Crystal & Symmetry & System & Functional & Remark & Calculated band-gap energy [eV] & measured \\
\hline
MoRu4TaTi2 & P4/mmm & - & DFT (PBE) & - & 0.00 & - \\
ordered Mg$_{0.5}$Zn$_{0.5}$O & P3m1, trigonal & -1.2% biaxial strain in the (0001) plane & HSE06@PBE & - & 3.10 & Mg0.5Zn0.5O (alloy): band gap = 4.5 eV (film, metastable solid solution) \\
sinoite (Si$_{2}$N$_{2}$O) & - & -3% biaxial strain in the (001) plane, other dimensions held & r2SCAN meta-GGA & - & 6.23 & - \\
VPt$_{2}$Se$_{4}$Te$_{2}$ & P-3m1, trigonal & +2% biaxial strain in the (0001) plane & r2SCAN+rVV10 & - & 0.00 & - \\
ordered Sn$_{0.25}$Ge$_{0.75}$ & P-6m2, hexagonal & - & B3PW91 & doubtful & 0.44 & - \\
PdCu$_{7}$In$_{4}$ & P-3m1, trigonal & -1% uniaxial strain along [11-20] & r2SCAN meta-GGA & - & 0.00 & - \\
AlB2As3 & Amm2 & - & PBE+D3(BJ) & - & 0.00 & - \\
InGaAl2N4 & P3m1 & - & HSE06 hybrid DFT & - & 2.31 & - \\
GaTe & - & 2D sheet & optB88-vdW & - & 1.46 & - \\
InSb$_{3}$S$_{6}$ & R3m, rhombohedral & - & PBE+D3 & - & 0.43 & - \\
Mg2CdZn3O6 & P3m1 & +3% biaxial strain in the (0001) plane, other dimensions held & HSE06@PBE & - & 1.93 & - \\
HgBa$_{2}$CuO$_{4}$ & P4/mmm, tetragonal & +1% uniaxial strain along [100] & DFT (PBEsol) & - & 0.00 & - \\
PdAu$_{4}$Cu$_{3}$Sn$_{4}$ & C2/m, monoclinic & -2.4% uniaxial strain along [001] & r2SCAN meta-GGA & - & 0.00 & - \\
AsF5 & I4/m & - & PBE+D3(BJ) & - & 3.68 & - \\
Sc2BiAlO6 & P-6m2 & - & DFT-LDA & - & 1.81 & - \\
Pb$_{2}$ZrTiO$_{6}$ & Pmm2, orthorhombic & - & PW91 & - & 2.35 & - \\